Computed values

formula; space group; case; method; remark; result
interstitial H in amorphous In-Ga-Zn oxide (In:Ga:Zn = 1:2:1); -; 171-atom sample no. 5; HISS + transition-state theory with r²SCAN prefactors; "a learned potential made the glass; the activation energy is too high, to judge by measurements"; "lg(D / cm² s⁻¹) at 100 °C, Fermi level at EC, with trapping at charge -1 -24.7; lg(D / cm² s⁻¹) at 200 °C, Fermi level at EC, with trapping at charge -1 -19.6; lg(D / cm² s⁻¹) at 300 °C, Fermi level at EC, with trapping at charge -1 -16.3; lg(D / cm² s⁻¹) at 400 °C, Fermi level at EC, with trapping at charge -1 -14.0"
gas-phase reaction HfCpCl3 + Si(OH)3(Si(OH)3) → Hf(Si(OH)3)CpCl2 + SiCl(OH)3; -; "second reactant: a molecular model of an oxygen vacancy, which is an Si-Si bond; surface modeled: silica"; ωB97M-V//ωB97X-D3(BJ); not checked against measurements; "ΔH_rxn at 298 K 71.6 kJ mol⁻¹; free enthalpy of reaction ΔrG at 100 °C and 1 bar 71.4 kJ mol⁻¹; free enthalpy of reaction ΔrG at 200 °C and 1 bar 71.8 kJ mol⁻¹; free enthalpy of reaction ΔrG at 300 °C and 1 bar 72.3 kJ mol⁻¹; free enthalpy of reaction ΔrG at 400 °C and 1 bar 72.8 kJ mol⁻¹"
dissociative electron attachment to gas-phase SnH2(NH2)2 yielding H⁻ and SnH(NH2)2; -; -; PBE0-D3(BJ)//ωB97X-D3(BJ); not checked against measurements; thermodynamic threshold energy at 0 K 2.31 eV
Mo; No. 229; Ru_Mo at the 71° mixed 1/2⟨111⟩ dislocation, Burgers vector b = 1/2⟨111⟩, ξ = ⟨111⟩, glide on (110), linear defect density of 1 per 8.1 Å; PBEsol; the same calculation in r2SCAN missed its lab check in other metals; segregation energy to the dislocation, sign chosen so that positive means attraction 0.76 eV
ReCoB; Pnma; r2SCAN structure, axes b < a < c; HSE06; -; ⟨vF⟩ 3.35 ×10⁵ m/s
the gas-phase oxidative addition RhH(CO)3 + HI → RhH2I(CO)3; -; -; CCSD(T)//ωB97X-D3(BJ); "the same calculation in ωB97M-V missed its lab check on activation energies; part of the path wasn't followed, so the barrier may be higher; its basis overbinds saddles with such heavy atoms, so the barrier is probably too low"; Δ‡H at 298 K referenced to the separated reactants (singlet reaction path) -21.9 kJ mol⁻¹
bare TiN(100) versus amorphous SiO2 with 4.1 OH per nm²; -; "initial uptake of (benzene)(1,3-cyclohexadiene)ruthenium after the inhibitor acetic acid (100 Pa; a full layer wherever it stays), gas-phase precursor at a pressure of 10 Pa"; transition-state theory on r²SCAN+rVV10 (no better than guessing on published processes); "this method missed its lab check on sticking probabilities; first steps on ideal surfaces, not a film's selectivity; one patch of a glass that a learned potential made; the slab has a lower form; this approach missed its lab check on selectivity; uptake on SiO2 may be too low; uptake on TiN(100) is rough"; log10 of the uptake rate on TiN(100) over that on SiO2 at 150 °C -23.2
4H-SiC; -; Rh_Si defect, Si_h site, net magnetic moment 1 μB when the charge is 0 and 2 μB when it is -1; DD-r²SCAN + one-dimensional multiphonon theory with HSE06 coupling; "from an extrapolated curve; other routes probably dominate; such values missed their lab check badly, and real capture can be far faster"; direct nonradiative multiphonon electron capture cross section at T = 300 K, initial charge state 0 1.1e-18 cm²
WSi2; No. 139; randomly distributed C interstitials, defect-to-lattice-site ratio 12.2:100; LDA on PBEsol geometries; "the interstitials may not be on their most stable site; a cell changed shape, which a film might not allow"; g(EF), electronic density of states per atom at the Fermi level 0.23 states/(eV atom)
bare TiN(100); -; "reaction [C4H9S]* + TiCl4 → Cl* + [C4H9S]TiCl3 at a full inhibitor layer of butanethiol (bound by BuSH → C4H9S* + ½ H2; 5.6 per nm²), less one molecule per cell,, 1.78 nm² cell, gas at 10 Pa"; transition-state theory on optB88-vdW//r²SCAN+rVV10; "not checked against measurements; from a constrained structure, not a true saddle; its electronic state is in doubt; the reference layer relaxed to a lower form; with estimated vibrations"; "log10 of the net rate per site in s⁻¹ at 150 °C, ignoring competing reactions -8.9; log10 of the net rate per site in s⁻¹ at 250 °C, ignoring competing reactions -7.4; log10 of the net rate per site in s⁻¹ at 350 °C, ignoring competing reactions -6.4"
the reaction NH3* + Br* → NH2* + HBr* on Al/Sc-terminated Al3Sc(111); -; -; RPBE//rev-vdW-DF2; -; ΔE‡ from the separately adsorbed reactants 1.67 eV
HfO2(-111) (monoclinic, hydroxylated, terminal OH 2.3/nm², bridging OH 2.3/nm²); -; "band of the antisymmetric Hf-O stretch of O bonded to three Hf (mixed with the skeletal bend at Hf bonded to Cl and six O; one mode per cell) at the reacting site after the step O-H* + HfCl4 → O-HfCl3* + HCl, 1.3 nm² per periodic cell"; rev-vdW-DF2; the product may have lower forms; average bond length for the stretching mode 2.030 Å
HF2⁻ attack on Ge(SiH3)2(OH)–H (molecular model of SiGe) in water with rupture of the Ge–H bond; -; 3 additional explicit water molecules, 1 M etchant, direct pathway without adduct formation; ωB97M-V/SMD//B3LYP-D4; "this method missed its lab check; the change with temperature is unreliable; ωB97M-V's barriers for Ge and SiGe are far above those from measured etch rates"; "Gibbs energy of activation at 80 °C taken as the largest increase from the reactants or any preceding minimum 119.0 kJ mol⁻¹; log10 k (Eyring, per bond, k in s⁻¹, 80 °C, 1 M etchant) -4.7"
surface reaction CH3N* → CH3* + N* on the Si-terminated IrSi(011) surface (axes b < a < c); -; -; harmonic transition-state theory on RPBE//rev-vdW-DF2; -; "decadic logarithm of the forward rate coefficient in s⁻¹ at 200 °C -8.8; decadic logarithm of the forward rate coefficient in s⁻¹ at 300 °C -4.9; decadic logarithm of the forward rate coefficient in s⁻¹ at 400 °C -2.2; log10 of the reverse rate constant in s⁻¹ at 300 °C, per site at unit coverages -6.7"
transition state of the gas-phase ligand exchange Rh(CH2CHCH2)(CO)2 + SiH3N(CH3)2 → Rh(N(CH3)2)(CO)2 + SiH3CH2CHCH2; -; S = 0 pathway; ωB97X-D3(BJ); -; "breaking Rh–C bond length 2.25 Å; Mayer bond order (MBO) of the Rh–C bond being broken 0.75; breaking Si–N bond length 1.95 Å; Mayer bond order (MBO) of the Si–N bond being broken 0.63; r(Rh–N) for the bond being formed 2.15 Å; BO_Mayer(Rh–N) of the forming bond 0.36"
the gas-phase silylation SiH2I2 + Si2H6 → SiH3SiHI2 + SiH4; -; -; CCSD(T)//ωB97X-D3(BJ); not checked against measurements; ΔH_rxn at 298 K -10.4 kJ mol⁻¹
Ru(0001), with a quarter layer of O in hcp hollows (2×2); -; O atom (bonded to C, and to Ru of the surface) of intact adsorbed HCOOH, coverage 0.99 per nm²; r²SCAN+rVV10; -; "d_O-C 1.23 Å; r(O_ads–Ru_surf) 2.15 Å; height h above the top non-H atom of the adsorbate-free slab 1.0 Å"
OH-terminated amorphous Ta2O5 (4.7 OH nm⁻²); -; reaction O-H* + hexyne → O-(hexyne·H)* (hexyne = 3-hexyne), in-plane cell area 1.27 nm²; HSE06-D3(BJ)//r²SCAN+rVV10; "not checked against measurements; one patch of a glass that a learned potential made; the slab has a lower form"; annealed-surface reaction energy, separated reactants to adsorbed products -1.90 eV
atomic H adsorbed on hydroxylated bixbyite In2O3(111), with 3.4 bridging OH per nm²; -; 0.56 adsorbates per nm²; r²SCAN+rVV10; "a self-trapped state could be lower; the gap nearly closes, so it's sensitive to the cell and method"; "nonlocal vdW term of the adsorption energy -0.04 eV; ZPE change on adsorption 0.31 eV; top harmonic vibrational wavenumber of the adsorbate 3640 1/cm"
amorphous In-Ga-Zn oxide (In:Ga:Zn = 3:1:2); -; "Ga atom (neighbours O at 1.87, 1.89, 1.91, 1.97 and 2.07 Å; nearest metal Ga at 2.95 Å), defect-free, quenched sample 4"; r²SCAN; "not checked against measurements; a learned potential made the glass"; initial-state Ga 1s core-level binding energy shift relative to the Ga average in the defect-free film -0.33 eV
Se-doped GaN (P63mc, 2.08% of N sites substituted, 9.2×10²⁰ cm⁻³); -; periodic charge-neutral doping, pristine r2SCAN lattice constants, SOC not included; TASK on r²SCAN geometries; not checked against measurements; Fermi level relative to the conduction band minimum 1.138 eV
isolated K⁰–Se⁰ atom pair; -; lowest state found, φ defined by V(r) = (Z_1Z_2e²/4πε_0r)φ(r); scalar-relativistic r²SCAN; not checked against measurements; "screening function Φ(R = 0.2 Å) 0.254; screening function Φ(R = 0.25 Å) 0.194; screening function Φ(R = 0.3 Å) 0.151; screening function Φ(R = 0.35 Å) 0.121; screening function Φ(R = 0.4 Å) 0.0996; screening function Φ(R = 0.45 Å) 0.0816"
MgF2(110); -; reaction Mg* + F* + SiH4(g) → MgH* + SiH3F(g) at a top Mg atom (originally bonded to 5 F), 1.58 nm² slab cell; RPBE//r²SCAN+rVV10; "not checked against measurements; a state may be metastable"; reaction energy of the ligand's uptake 1.20 eV
isolated Nb⁰–Lu⁰ atom pair; -; state: lowest found, energy reference: free atoms; scalar-relativistic CCSD(T); not checked against measurements; "pair potential V(r) at r = 1.2 Å 81.27 eV; pair potential V(r) at r = 1.3 Å 51.27 eV; pair potential V(r) at r = 1.4 Å 31.78 eV; pair potential V(r) at r = 1.5 Å 19.05 eV; pair potential V(r) at r = 1.6 Å 10.94 eV; pair potential V(r) at r = 2 Å -0.369 eV"
Ge-I; -; Te_Ge defect, defect charge +2, concentration 1e20 cm⁻³, carrier-phonon scattering not included; HSE06 (partly with r²SCAN force constants) + T-matrix and Boltzmann transport; "the same calculation in r2SCAN missed its lab check on dopants that give free carriers; from a small supercell, whose images affect the defect strongly"; "300 K lattice thermal conductivity with phonon MFPs boundary-limited to 20 nm 7.35 W m-1 K-1; 300 K lattice thermal conductivity with phonon MFPs boundary-limited to 100 nm 14.8 W m-1 K-1; 300 K lattice thermal conductivity with phonon MFPs boundary-limited to 1000 nm 26.1 W m-1 K-1"
beta-Ga2O3; C2/m; As on O's site, on the O site with 4 Ga neighbours at a mean 2.01 Å, net spin 0 μB at charge +3 and 1 μB at charge +2, in a metastable form at charge +2; HSE06; "it has rearranged away from the named sites; one charge is never the lowest (negative U); such values missed their lab check"; "lattice relaxation energy in charge state +3, starting from the relaxed structure of charge state +2 1.88 eV; Huang–Rhys factor in charge state +3, starting from the geometry of charge state +2 53; ħΩ (charge +3, +3/+2 configuration coordinate) 32 meV; ħΩ (charge +2, +3/+2 configuration coordinate) 33 meV"
gas-phase reaction H2O + SiF(OSiH3)3 → HF + Si(OH)(OSiH3)3; -; "second reactant: a molecular model of a fluoride; surface modeled: silica"; ωB97X-D3(BJ); -; "length of the newly formed H–F bond in the first product 0.93 Å; Mayer bond order of the first product's new hydrogen–fluorine bond 0.97; length of the new silicon–oxygen bond in the second reaction product 1.63 Å; Si–O Mayer bond order in the second product (new bond) 1.34; Hirshfeld charge q(Si) at the reaction site of product 2 0.61 e"
Ti3Si; P42/n; -; optB88-vdW//rev-vdW-DF2; -; E_form -0.46 eV atom⁻¹
[Hf(SO4)(OH)2(H2O)3]⁰(aq); -; "octahedral, singlet, ligand bound by 1 sulfuryl O; ligand, in any protonation state: sulfate"; B3LYP-D4/C-PCM with 12 explicit outer waters; -; "mean bond length from Hf to the ligand's sulfuryl O 2.141 Å; average Hf–OH bond length 2.006 Å; average Hf–O distance to the coordinated water molecules 2.198 Å; number of hydrogen bonds donated to outer-sphere water molecules 5; number of H-bonds accepted from outer-shell waters 6"
CH/C49-TiSi2(021) (Si-terminated, a < c < b); -; -; r²SCAN+rVV10//rev-vdW-DF2; the same calculation in rev-vdW-DF2 missed its lab check; formation energy ΔEf with respect to gaseous CH4 and H2 0.67 eV
non-crystalline In–Ga–Zn oxide with [In]:[Ga]:[Zn] = 10:1:1; -; "O atom (bonded to 4 In; 2.77 Å from the defect) at an O vacancy (charge +2; the missing O was bonded to 3 In; nearest metals In at 1.7 Å, In at 2.3 Å, In at 2.4 Å, In at 3.1 Å and In at 3.3 Å)"; LAK on r²SCAN geometries; "such values missed their lab check; a learned potential made the glass; includes a lasting rearrangement of the glass"; NQCC C_Q for ¹⁷O -2.33 MHz
HCHO adspecies on the Al termination of CuAl2(001) (theta phase); -; -; detailed balance with unit sticking on rev-vdW-DF2; this method missed its lab check on binding energies; "log10 of the desorption rate constant in s⁻¹ at 200 °C -8.6; log10 of the desorption rate constant in s⁻¹ at 300 °C -4.1; log10 of the desorption rate constant in s⁻¹ at 400 °C -0.9"